DFT results

ZnO (P63mc) with Tl on 1.39% of the Zn sites (5.9×10²⁰ cm⁻³), periodic array of neutral dopants, at the undoped r2SCAN lattice, no spin-orbit coupling by LAK on r²SCAN geometries (remark: not checked against measurements; its carriers are neither clearly free nor bound) → computed mean energy of the majority-spin Tl s level in the gap (above the valence band edge) 1.40 eV, computed bottom of the majority-spin Tl s level in the gap (above the valence band edge) 1.19 eV, computed top of the majority-spin Tl s level in the gap (above the valence band edge) 1.47 eV, filling of the majority-spin Tl s level in the gap 92 %, share on Tl of the majority-spin Tl s level in the gap 31 %